Ge2SiN4 [R3m], neutral Ge vacancy defect (6-fold site), 28-site supercell by GGA-PBE -> mean radial shift ⟨Δr⟩ of the defect's first neighbours (negative if inward) 0.121 angstrom, max. displacement of host atoms 0.157 angstrom
InP, thin (10-10)-oriented layer, ≈10 Å thick, P → As substitution at the outermost P sites by GGA-PBE -> average nearest-neighbor distance 2.776 angstrom, vertical distance between the top and bottom atoms 9.444 angstrom, distance from a substituted site to the nearest host atom in the film 2.863 angstrom
β1-NiZn [P4/mmm], (110) surface plane, 7.5-Å-thick slab by GGA-PBEsol -> electron work function 4.62 eV
GaAlBAs3 [P3m1], neutral Al-on-Ga antisite, 24-atom cell by r²SCAN -> mean radial shift ⟨Δr⟩ of the defect's first neighbours (negative if inward) 0.002 angstrom, max. displacement of host atoms 0.005 angstrom
Si3GeSn2 [P3m1], neutral Ge vacancy defect, 24-site supercell by vdW-DF-cx (remark: doubtful) -> average DOS within approximately ±0.4 eV of the Fermi level 0.258 states/eV per atom
Ti5Te4 [I4/m], (001) surface plane, 7.4-Å-thick slab by GGA-PBE -> electron work function 4.04 eV
Mg3ZnS3O [Amm2], neutral Mg on the Zn site, 32-site supercell by GGA-PBEsol -> theoretical largest spacing between adjacent energy levels near the Fermi level 2.201 eV, theoretical E_LUMO − E_HOMO 2.201 eV
Ti2CN [Pmmn], neutral C on the N site, 32-site supercell by GGA-PBEsol -> mean radial shift ⟨Δr⟩ of the defect's first neighbours (negative if inward) -0.008 angstrom, max. displacement of host atoms 0.016 angstrom